First-principles data

## bare Si(001)-(2×1) surface, biaxial strain +3.0%, reaction In (second layer) + Si (top layer) → In (top layer) + Si (second layer) (direct exchange between the top two layers; the two bonded atoms swap places directly, with no adatom or vacancy to help), surface cell area 2.51 nm²
HSE06-D3(BJ)//r2SCAN+rVV10 results
remark: not checked against measurements; a bare dimer is flat rather than buckled in some state; its electronic state is in doubt; on this stretched face a flat dimer may be lower
reaction energy: -0.68 eV

## α-alumina in R$\bar{3}$c, no. 167, Zr-La pair (Zr$_{Al}$–La$_{Al}$), charge +2, spin 1/2, about C1 symmetry, nucleus: O with 4 Al at 1.83 to 1.97 Å, 2.73 Å from the atom with the most spin
r2SCAN on HSE06 geometries results
remark: in a test radical the isotropic part was over 25% off the all-electron value
isotropic part of the ¹⁷O hyperfine tensor: -5.43 MHz
anisotropic ¹⁷O hyperfine coupling constant b (A∥ = a + 2b): -5.72 MHz

## reaction MoH2Cp2* → MoH2(cyclo[CCHCHCHCH])(Cp)* + H* on Mo(321) precovered with 10.8 H per nm², 1.67 nm² surface supercell
RPBE//rev-vdW-DF2 results
remark: an adsorbate's ring lies on the surface, and has nearly left its metal
barrier height from the adsorbed reactant to the transition state: 0.53 eV

## VN (vanadium nitride) in P$\bar{6}$m2, no. 187, F bound to the V vacancy, vacancy creation plus F insertion beside 2 V and 4 N, HF dissociating to supply F and give off H$_2$, removed V at the pure element's chemical potential
r2SCAN results
remark: not checked against measurements
solution energy E$_{sol}$ excluding zero-point energy: 7.01 eV
ZPE-corrected solution energy: 7.00 eV

## bare TiN(100) modified by O replacing N (11.2 per square nanometre), recoil ejection of Ti from the surface, Ti atom 0.88 Å below the topmost atom, with 5 Ti-O bonds to the surface, 5.955 eV recoil along the outward surface normal, 0.71 nm² cell, 0 K, single trajectory
r2SCAN molecular dynamics results
maximum attractive force on the departing Ti atom: 2.27 eV/Å
titanium height increase Δh at peak force: 1.48 angstrom
zenith angle of the direction of travel as the ejected Ti clears the surface: 48 deg
E$_∥$ of Ti as it clears the surface: 0.24 eV
slab kinetic energy at the moment of Ti escape: 0.51 eV
largest displacement of any substrate atom when the titanium atom breaks free of the surface: 0.26 angstrom

## Pd2Si in P-62m
optB86b-vdW on r2SCAN geometries results
ΔH$_f$: -0.7 eV/atom
experiment: formation enthalpy -240 kJ/mol (298 K)

## W_4 cluster on the bare (0001) surface of hexagonal La$_2$O$_3$, lowest-energy isomer identified, without surface reaction
r2SCAN+rVV10 results
remark: this method missed its lab check
energy gain per atom on clustering of isolated adatoms (positive if clustering is favourable): 2.74 eV
reaction energy for cluster(N) → cluster(N−1) + isolated adatom, all adsorbed: 3.79 eV
formation energy per atom with respect to bulk metal: 3.44 eV
per-atom atomization energy of the supported cluster, to free atoms and the bare surface: 4.91 eV
reaction energy for dissociation into adsorbed fragments of 2 and 2 atoms: 4.77 eV

## bixbyite indium oxide in Ia$\bar{3}$, no. 206, Sn-Mg pair (Sn$_{In}$–Mg$_{In}$), S = 1/2 center of charge +1 and roughly C1 symmetry, on one In site coordinated by 6 O at 2.18 Å on average and another by 6 O at 2.19 Å on average
PBEsol on HSE06 geometries results
net unpaired spin on all indium atoms combined: -0.01 electrons
net unpaired spin on all magnesium atoms combined: -0.01 electrons
net unpaired spin on all oxygen atoms combined: 1.02 electrons
net unpaired spin on all tin atoms combined: 0.00 electrons

## 4H-silicon carbide, F-P pair (F$_{i}$–P$_{Si}$), 4H polytype, charge +1, spin 1/2, on the quasi-cubic site of Si, about C1 symmetry, nucleus: C with 4 Si at 1.87 to 1.89 Å, 2.68 Å from the atom with the most spin
HSE06 results
remark: this charge is never the stable one
isotropic ¹³C hyperfine coupling constant: 37.8 MHz
¹³C anisotropic hyperfine parameter b (A∥ = a + 2b): 6.01 MHz
net spin within the atom's Voronoi cell: 0.059 electrons
s-projected spin magnetization within the atom's PAW sphere: 0.006 electrons
net p-electron spin within the atom's projector augmented-wave sphere: 0.031 electrons

## free-standing (211) slab of antipolar orthorhombic (Pbca) HfO$_2$ with 5 cation layers, orientation given for a 10.0 × 5.2 × 5.0 Å bulk cell, each surface with 4 NH in place of 4 O per 89 Å²
r2SCAN on r2SCAN+rVV10 geometries results
remark: not checked against measurements
surface energy γ (mean of both faces, relative to the crystal and free NH3 and H2O at 0 K): 2.1 J/m2
excess energy over the bulk monoclinic (P21/c) polymorph and free NH$_3$ and H$_2$O molecules at 0 K: 643.2 meV per cation
relative energy of the parent bulk polymorph, referenced to bulk monoclinic P21/c: 44.1 meV per cation
ΔE$_{rxn}$ of the bare slab with NH$_3$, evolving H$_2$O, per O exchanged for NH (negative if exothermic): 1.074 eV

## dissociation of adsorbed CH$_3$CH(CH$_3$)OH into CH$_3$CH(CH$_3$)O* and H* on Ir(111) bearing 1.9 hexafluoroacetylacetonate per nm², 1.61 nm² cell, hfac: hexafluoroacetylacetonate
RPBE//rev-vdW-DF2 results
remark: any barrier to entering the layer is left out
transition-state energy referenced to the vapor-phase reactant: 1.32 eV

## Ge dangling bond (backed by two Ge and one Si) with added Cl near the interface of SiO2 on relaxed Si0.25Ge0.75(001), depth in Si$_{0.25}$Ge$_{0.75}$ = 0.5 Å, relative to interface 2
HSE06 results
remark: one site in one model; the site was built around H, so may be tight; a lower structure may be missing; not checked against measurements
energy released on binding a free Cl atom, with the defect in charge state 0 both before and after: 3.27 eV
Cl BE w.r.t. isolated atom (Fermi level at Si$_{0.25}$Ge$_{0.75}$ VB maximum, positive = bound): 3.27 eV
binding energy relative to an isolated Cl atom with the Fermi level at midgap of Si$_{0.25}$Ge$_{0.75}$ (positive = bound): 2.87 eV
chlorine binding energy referenced to the isolated atom in the n-type limit (Fermi energy at the CBM of Si$_{0.25}$Ge$_{0.75}$, positive if favorable): 2.45 eV

## diamond (carbon), S-B pair (S$_{C}$–B$_{C}$), charge 0, spin 1/2, about Cs symmetry, nucleus: C with 4 C at 1.53 to 1.56 Å, 2.47 Å from the atom with the most spin, mean of 2 alike
DD-PBE0 on HSE06 geometries results
isotropic ¹³C hyperfine coupling constant: 42.9 MHz
¹³C anisotropic hyperfine parameter b (A∥ = a + 2b): 0.91 MHz
net spin within the atom's Voronoi cell: 0.021 electrons

## CuInP$_2$S$_6$-type CuAlP$_2$S$_6$ monolayer, relaxed from a polar start, dipole pointing up
PBEsol results
remark: the same calculation in r2SCAN+rVV10 missed its lab check; another form is lower than the polar one
height of the mobile cation above the layer's middle: 1.249 angstrom

## BAs (boron arsenide) in F$\bar{4}$3m, no. 216, As-site Ge at the 90° B-core Shockley partial, Burgers vector 1/6⟨112⟩, line along ⟨110⟩, glide plane (111), core structure: glide set, with the double-period reconstruction, one defect per 13.5 Å of line
r2SCAN results
shortest interatomic distance to Ge at the core in charge state -1: 2.08 angstrom
Löwdin atomic charge of Ge at the dislocation core (defect charge state -1): 0.38 e
distance from the dislocation core center to the most stable site, q = -1: 3.9 angstrom
ΔV/V (Voronoi) of its most favorable site in the clean core (q = -1): 8.6 %

## alpha-quartz silica in P3$_2$21, no. 154, Zr-Zr pair (Zr$_{Si}$–Zr$_{Si}$), net magnetization 1 μB (q = +1), 0 μB (q = 0)
HISS results
remark: it has rearranged away from the named sites; the pair isn't bound at some charges; from an extrapolated curve; such values missed their lab check
E(q = +1, R$_{eq}$ of q = 0) − E(q = +1, R$_{eq}$ of q = +1): 2.16 eV

## amorphous 2:3:1 indium-gallium-zinc oxide, Ga atom (with a share of the trapped electrons; neighbours O at 1.87, 1.87 and 1.88 Å; nearest metal In at 2.66 Å; 1.64 Å from the defect) at an O vacancy (charge 0; the missing O was bonded to 2 In and 2 Ga; nearest metals Ga at 1.6 Å, In at 1.8 Å, In at 2.5 Å, Ga at 2.8 Å and Zn at 2.9 Å)
r2SCAN results
remark: such values missed their lab check; a learned potential made the glass; the sign means little, as η is near 1
⁷¹Ga quadrupole coupling C_Q (eQV_zz/h): -16.3 MHz
quadrupolar asymmetry parameter η$_Q$: 0.92

## β-Ga2O3 in C2/m, Fe on Ga's site next to In on Ga's site, charge +1, spin 2, on the Ga site with 6 O at a mean 2.00 Å and the Ga site with 6 O at a mean 2.00 Å, about C1 symmetry, nucleus: Ga with 6 O at 1.91 to 2.13 Å, 3.03 Å from the atom with the most spin
PBEsol on HSE06 geometries results
remark: the ground state is unsure
C$_Q$(⁶⁹Ga): 12.5 MHz
net spin within the atom's Voronoi cell: 0.006 electrons

## aqueous oxidation of the Si-Si bond of Si(AsH2)(SiH3)(OH)-SiH3 (a cluster model of silicon with arsenic) by H2O2, 3 additional explicit water molecules, 1 M etchant, stepwise oxidation
LC-ωPBE-D3(BJ)/SMD//B3LYP-D4 results
remark: this method missed its lab check
ΔG‡ at 25 °C (maximum rise in G from the reactants or any prior minimum): 110.7 kJ mol⁻¹
log10 k (Eyring, per bond, k in s⁻¹, 25 °C, 1 M etchant): -6.6

## aqueous conversion of [Cu(C8H4O4)(H2O)5] (octahedral, doublet, ligand bound by 1 carboxyl O) to [Cu(C8H4O4)(H2O)3] (square pyramidal, doublet, ligand bound by 2 carboxyl O), balanced by liquid water; ligand, in any protonation state: phthalate
PBE0-D3(BJ)/SMD//B3LYP-D4 with no outer waters results
remark: not checked against measurements
ΔG⦵ at 25 °C: -15.5 kJ mol⁻¹

## Zn$_2$SiO$_4$ (amorphous), reaction Si-O + CH3OH → Si-OCH3 + H-O of one molecule with one Si-O bond, at one Si–O bond, 1.58 Å long, picked to give a low transition state, the attacked Si bound to 4 O and the leaving O bound to 1 Si and 1 Zn at 136° to the bond, taken at the TS
r2SCAN+rVV10 results
remark: a learned potential made the glass; other bonds change too; the attacked bond doesn't fully break; a higher saddle may lie on the way
d(Si–O) between the attacked and leaving atoms: 1.72 angstrom
interatomic distance from the attacked Si center to the O of the reacting molecule: 2.31 angstrom
interatomic distance between the reacting molecule's O and the migrating H: 1.74 angstrom
r(leaving O···transferred H): 0.99 angstrom

## near-interface Si dangling bond with three O back-bonds at SiO$_2$/Si-strained Si$_{0.75}$Ge$_{0.25}$(110), 4.3 Å into the amorphous SiO2 from interface 2, total charge 0, reaction: Si• + H2S → Si-SH + H
RPBE + transition-state theory with a kT/h prefactor results
remark: one path at one site in one model; the bonds that change differ from those named; an end point may not be fully relaxed; may include a change elsewhere in the stack; only one step of a longer route, starting from an intermediate; not checked against measurements
base-10 logarithm of the reverse rate constant (s⁻¹) including zero-point energy at 125 °C: 9.4
base-10 logarithm of the reverse rate constant (s⁻¹) including zero-point energy at 400 °C: 11.1

## (2×1)-reconstructed silicon (100) surface with one chlorine atom bonded to each dimer atom, one impact of a neutral 25 eV Ne atom, normal incidence at 0 K, aimed 0.1 Å off the highest Si, the path missing an Cl 1.9 Å above the top by 0.75 Å and a top-level Si by 0.10 Å, z measured downward from the host's highest atom, negative above it
r2SCAN molecular dynamics results
remark: one trajectory, not a mean
potential energy gain after 202.9 fs: 14.47 eV
potential energy gain after 496.9 fs: 11.01 eV

## breaking of the Si-O bond in a cluster model of SiO$_2$, SiF$_3$-OSi(OH)$_3$, on reaction with F⁻ in the aqueous phase, 1 M etchant, 6 more waters treated explicitly, associative channel
r2SCAN-D4/SMD//B3LYP-D4 results
remark: this method missed its lab check
ΔG of the reactant complex vs. separated reactants (25 °C): -10.4 kJ mol⁻¹
ΔG of TS1 for Si-F bond formation at 25 °C with respect to the separate reactants: -8.0 kJ mol⁻¹
G$_{rel}$ of the 1st intermediate (adduct, T = 25 °C, referenced to separated reactants): -49.9 kJ mol⁻¹
free energy of the second transition state (formation of the Si–O bond) relative to the isolated reactants at 25 °C: -29.1 kJ mol⁻¹
ΔG(IM2) relative to isolated reactants (adduct, T = 25 °C): -52.3 kJ mol⁻¹
ΔG(separated reactants → adduct IM3) at 25 °C: -35.0 kJ mol⁻¹

## RuSi in Pm-3m, W on Ru's site, rich limits set by the pure elements or spontaneous vacancies, ignoring other compounds
optB86b-vdW on r2SCAN geometries results
remark: not checked against measurements; may not be converged with the cell's size
solution energy of W under Ru-rich conditions, relative to bulk W: 0.78 eV
solution energy of W under Si-rich conditions, relative to bulk W: 0.17 eV

## amorphous In-Ga-O with In:Ga = 1:2, Ga atom (bonded to 4 O; 3.03 Å from the defect) at interstitial H (charge -1; as a hydroxyl; nearest metals Ga at 2.5 Å, In at 2.7 Å, Ga at 2.8 Å, Ga at 3.0 Å and In at 3.1 Å)
HSE06 on r2SCAN geometries results
remark: such values missed their lab check; a learned potential made the glass; metals trap two of the electrons, and in HSE06 such forms are almost never as stable as charge +1
⁷¹Ga quadrupole coupling C_Q (eQV_zz/h): 14.2 MHz

## amorphous 3:2:1 indium-gallium-zinc oxide, O atom (bonded to 3 In and 1 Ga; 2.52 Å from the defect) at interstitial H (charge -1; as H on metal; nearest metals Ga at 1.7 Å, In at 2.1 Å, In at 2.1 Å, In at 2.9 Å and Ga at 3.2 Å)
r2SCAN results
remark: not checked against measurements; a learned potential made the glass; usually not the lowest form at this charge; without the cell's charged background, about 0.2 eV higher per unit of positive charge; with the core hole its sign may differ
initial-state O 1s core-level binding energy shift relative to the O average in the defect-free film: -0.03 eV
defect-induced initial-state shift in the O 1s binding energy of the same atom: -0.23 eV

## amorphous Si2N2O with 1.7 NH2, 3.4 OH and 3.4 NH per nm², after adsorbing 0.8 HF per nm², removal of one surface atom as H2O(g), 1.18 nm² cell
RPBE//r2SCAN+rVV10 results
remark: not checked against measurements; a rebuilt layer, which a real surface needn't reach; an upper bound; one patch of a glass that a learned potential made; the starting surface has a lower form
energy of removal at the most favourable site found, using surface ligands where any are needed: 3.03 eV

## amorphous carbon hydrogenated to 36 at.% H (model composition C$_{96}$H$_{54}$), reaction C=C + HCl → C(Cl)-CH of one molecule with one C=C bond, min. found across such bonds
r2SCAN on r2SCAN+rVV10 geometries results
remark: the same calculation in r2SCAN+rVV10 missed its lab check on reaction energies; the glass is a bond-switching model
ΔE$_{rxn}$ (vs. free molecule + empty glass, negative = favourable): -1.34 eV

## ordered Hf$_{0.5}$Zr$_{0.5}$O$_2$ in Pc, no. 7, substitutional W impurity at the Hf site (W$_{Hf}$), polar orthorhombic phase, Hf and Zr in alternate (001) planes, charge -1, spin 3/2, about C1 symmetry, nucleus: Zr with 7 O at 2.05 to 2.24 Å, 3.41 Å from the atom with the most spin
PBEsol on HSE06 geometries results
remark: not checked against measurements; the sign means little, as η is near 1
⁹¹Zr quadrupole coupling constant C$_Q$: -17.2 MHz

## gaseous Cu(nacnac)(PH3), name: (N,N'-dimethyl-2,4-pentanediiminato)(phosphine)copper
G0W0@ωB97X-D3(BJ)//ωB97X-D3(BJ) results
remark: not checked against measurements
binding energy of occupied level 25 counted down from the HOMO, degenerate levels counted once: 21.5 eV
binding energy of occupied level 26 counted down from the HOMO, degenerate levels counted once: 21.6 eV
binding energy of occupied level 27 counted down from the HOMO, degenerate levels counted once: 22.1 eV
binding energy of occupied level 28 counted down from the HOMO, degenerate levels counted once: 23.1 eV
binding energy of occupied level 29 counted down from the HOMO, degenerate levels counted once: 23.7 eV
binding energy of occupied level 30 counted down from the HOMO, degenerate levels counted once: 27.3 eV

## Be-substituted Si$_3$Ge (P-4m2, 2.08% of Si atoms replaced, dopant density 7.5×10²⁰ cm⁻³), ordered alloy, periodic neutral dopants, 2Si+2Ge neighbor site, undoped r2SCAN lattice parameters, site sym. mm2, w/o SOC
LAK on r2SCAN geometries results
remark: not checked against measurements
calculated undoped host band gap: 0.929 eV